First-principles data

Mg$_2$Zn$_{16}$P$_6$Se$_9$ in F222, #22
functional: r²SCAN
electronic permittivity by r2SCAN: 7.74

Ta$_2$WMo$_2$O$_{14}$ in C2/m, #12
functional: r²SCAN
electronic permittivity by r2SCAN: 4.82

BaPa$_2$O$_6$ in C2/m, #12
functional: r²SCAN
electronic permittivity by r2SCAN: 5.15

SiO2 in I-42d
functional: r²SCAN
electronic permittivity by r2SCAN: 2.15
experiment: SiO2 (α-quartz, P3121): electronic permittivity = 2.4